{"compound": "interfacial Ni in the Rh(111)/SiO₂(0001) coincidence interface (crystalline SiO₂, α-quartz structure, O-terminated)", "system": "most stable site, one solute atom per 0.81 nm², matched at 13:4 surface cells, rotated by 13.9°, SiO2 strained by -1.5% and -1.5%", "method": "r2SCAN meta-GGA", "remark": "an idealized interface, with no sites tried inside the SiO2", "shortest Ni–O interatomic distance involving the solute [Å]": 1.95, "shortest Ni–Rh interatomic distance involving the solute [Å]": 2.67, "net atomic charge of the Ni solute (Bader) [e]": 0.73, "Hirshfeld-projected local moment on the Ni impurity atom [μB]": 1.26, "Ni solute Voronoi volume [Å^3]": 12.7}